First-principles data

Compound & Space group & System & Method & Result \\
\hline
CaCo$_{5}$ & P6/mmm, #191 & +3.6% shear strain between [11-20] and [1-100] & SevenNet-l3i5 (machine-learned potential) & energy relative to the unstrained cell 1.540 meV/atom; shear stress 1.024 GPa \\
CdSr$_{2}$RhO$_{5}$ & Immm, #71 & -2.25% biaxial strain in the (001) plane & MACE-MPA-0 (machine-learned potential) & energy relative to the unstrained cell 9.559 meV/atom; mean in-plane stress, positive in tension -4.950 GPa \\
WMo$_{2}$Se$_{4}$Te$_{2}$ & P3m1, #156 & +3.6% uniaxial strain along [11-20], other dimensions held & r2SCAN+D3(BJ) & energy relative to the unstrained cell 13.60 meV/atom; uniaxial stress, positive in tension 5.212 GPa \\
MgCd2Hg2Te5 & I-4m2 & -2% uniaxial strain along [001] & GGA-PBEsol & energy relative to the unstrained cell 0.916 meV/atom; uniaxial stress, positive in tension -0.410 GPa \\
hafnium germanate (HfGeO$_{4}$) & I4$_{1}$/a, #88 & +2.25% shear strain between [110] and [001] & PET-OMAD-S (machine-learned potential) & energy relative to the unstrained cell 1.221 meV/atom; shear stress 1.708 GPa \\
Fe3AlInSi3 & P-1 & -2% biaxial strain in the (001) plane & MACE-MPA-0 (machine-learned potential) & energy relative to the unstrained cell 9.969 meV/atom; mean in-plane stress, positive in tension -6.431 GPa \\
ordered Hf$_{0.25}$Ti$_{0.75}$Si$_{0.5}$Ge$_{0.5}$ & Pm, #6 & +1.5% uniaxial strain along [001] & PET-MAD-S 1.6 (machine-learned potential) & energy relative to the unstrained cell 1.783 meV/atom; uniaxial stress, positive in tension 2.391 GPa \\
LaRu$_{2}$FeO$_{6}$ & R3, #146 & +2.4% biaxial strain in the (0001) plane & SevenNet-l3i5 (machine-learned potential) & energy relative to the unstrained cell 9.975 meV/atom; mean in-plane stress, positive in tension 5.827 GPa \\